Formula	Space group	System	Method	Result
Nb4AsP3	C2	-2% biaxial strain in the (001) plane	PET-OMat-S (machine-learned potential)	energy difference ΔE with respect to the unstrained lattice 17.44 meV atom⁻¹; direction-averaged in-plane stress σip (positive for tension) -8.768 GPa
ScGa2AlO6	R3, #146	-1.2% uniaxial strain along [0001]	DFT (PBEsol)	energy difference ΔE with respect to the unstrained lattice 1.242 meV atom⁻¹; longitudinal stress in uniaxial tension (+) or compression (−) -3.079 GPa
MnMoGe2	P2_1, #4	+1% biaxial strain in the (001) plane	MACE-MPA-0 (machine-learned potential)	energy difference ΔE with respect to the unstrained lattice 2.095 meV atom⁻¹; direction-averaged in-plane stress σip (positive for tension) 2.214 GPa
HfZrO4 (HZO)	Pc, #7	+1% biaxial strain in the (100) plane	SevenNet-l3i5 (machine-learned potential)	energy difference ΔE with respect to the unstrained lattice 2.442 meV atom⁻¹; direction-averaged in-plane stress σip (positive for tension) 3.281 GPa
VNbS4	-	2D slab, +2% uniaxial strain along a shortest lattice vector, other dimensions held	MACE-MPA-0 (machine-learned potential)	energy difference ΔE with respect to the unstrained lattice 3.947 meV atom⁻¹; in-plane uniaxial stress (+ tensile, − compressive) 2.012 N/m
3C-silicon carbide	-	+1% biaxial strain in the (001) plane	PW91	energy difference ΔE with respect to the unstrained lattice 2.598 meV atom⁻¹; direction-averaged in-plane stress σip (positive for tension) 4.131 GPa
SnSi5C3Ge3	P3m1, #156	-0.5% uniaxial strain along [0001]	PET-MAD-S 1.6 (machine-learned potential)	energy difference ΔE with respect to the unstrained lattice 0.317 meV atom⁻¹; longitudinal stress in uniaxial tension (+) or compression (−) -1.225 GPa
SnSi5Ge6	P-4m2, #115	+1.12% shear strain between [110] and [001]	GFN1-xTB (tight binding)	energy difference ΔE with respect to the unstrained lattice 0.383 meV atom⁻¹; shearing stress (τ) 0.457 GPa
SrBiFeMnO6	R3, #146	-4.5% uniaxial strain along [0001]	PET-OMat-S (machine-learned potential)	energy difference ΔE with respect to the unstrained lattice 15.87 meV atom⁻¹; longitudinal stress in uniaxial tension (+) or compression (−) -9.505 GPa
W4Ag	Fmmm, #69	+1.2% biaxial strain in the (001) plane	MACE-MPA-0 (machine-learned potential)	energy difference ΔE with respect to the unstrained lattice 5.998 meV atom⁻¹; direction-averaged in-plane stress σip (positive for tension) 4.817 GPa
SrCaRu2O6	Imm2, #44	+2% uniaxial strain along [100], other dimensions held	SevenNet-l3i5 (machine-learned potential)	energy difference ΔE with respect to the unstrained lattice 3.428 meV atom⁻¹; longitudinal stress in uniaxial tension (+) or compression (−) 4.460 GPa
Hf8N5	P-4m2, #115	+3.6% uniaxial strain along [001], other dimensions held	PET-OMat-S (machine-learned potential)	energy difference ΔE with respect to the unstrained lattice 16.15 meV atom⁻¹; longitudinal stress in uniaxial tension (+) or compression (−) 9.680 GPa
ZrSiO4 (zirconium orthosilicate)	P6_3mc, #186	+2% biaxial strain in the (0001) plane	DFT (PBEsol)	energy difference ΔE with respect to the unstrained lattice 7.106 meV atom⁻¹; direction-averaged in-plane stress σip (positive for tension) 2.501 GPa
Zn5S3Te2	R3m, #160	-2% uniaxial strain along [11-20]	DFT (LDA)	energy difference ΔE with respect to the unstrained lattice 2.459 meV atom⁻¹; longitudinal stress in uniaxial tension (+) or compression (−) -1.797 GPa
Fe9PtPd2	Cmmm, #65	+1.8% shear strain between [100] and [010]	EAM (force field)	energy difference ΔE with respect to the unstrained lattice 0.232 meV atom⁻¹; shearing stress (τ) 0.331 GPa
AlN (aluminum nitride)	-	2D slab, +1.6% biaxial strain in its plane	r²SCAN+rVV10	energy difference ΔE with respect to the unstrained lattice 14.21 meV atom⁻¹; mean in-plane 2D stress (positive = tensile) 3.343 N/m
K2Hf2O5	Pnna, #52	-1.5% biaxial strain in the (001) plane	PET-MAD-S 1.6 (machine-learned potential)	energy difference ΔE with respect to the unstrained lattice 4.733 meV atom⁻¹; direction-averaged in-plane stress σip (positive for tension) -3.399 GPa
Pb4SeTe3	R-3m, #166	+1.2% biaxial strain in the (0001) plane	DFT (LDA)	energy difference ΔE with respect to the unstrained lattice 1.860 meV atom⁻¹; direction-averaged in-plane stress σip (positive for tension) 0.802 GPa
L12 Fe3Pt	Pm-3m	+1% biaxial strain in the (001) plane	EAM (force field)	energy difference ΔE with respect to the unstrained lattice 0.204 meV atom⁻¹; direction-averaged in-plane stress σip (positive for tension) 0.130 GPa
tetragonal zinc phosphide	-	+1.6% biaxial strain in the (001) plane	PET-OMAD-S (machine-learned potential)	energy difference ΔE with respect to the unstrained lattice 2.879 meV atom⁻¹; direction-averaged in-plane stress σip (positive for tension) 1.600 GPa
Fe2TiO5 (ferric titanate)	Cmc2_1, #36	+1.5% uniaxial strain along [100]	PET-OMat-S (machine-learned potential)	energy difference ΔE with respect to the unstrained lattice 1.345 meV atom⁻¹; longitudinal stress in uniaxial tension (+) or compression (−) 2.154 GPa
BaSrHf2O6	P4/mmm, #123	+1.6% uniaxial strain along [100], other dimensions held	AM05	energy difference ΔE with respect to the unstrained lattice 3.837 meV atom⁻¹; longitudinal stress in uniaxial tension (+) or compression (−) 5.261 GPa
HfPtS4	P2/m, #10	+1.6% uniaxial strain along [001], other dimensions held	MACE-MPA-0+D3(BJ) (machine-learned potential)	energy difference ΔE with respect to the unstrained lattice 1.601 meV atom⁻¹; longitudinal stress in uniaxial tension (+) or compression (−) 1.558 GPa
Mo3WS5Se3	P3m1, #156	+1.6% biaxial strain in the (0001) plane	MACE-MPA-0+D3(BJ) (machine-learned potential)	energy difference ΔE with respect to the unstrained lattice 8.194 meV atom⁻¹; direction-averaged in-plane stress σip (positive for tension) 4.271 GPa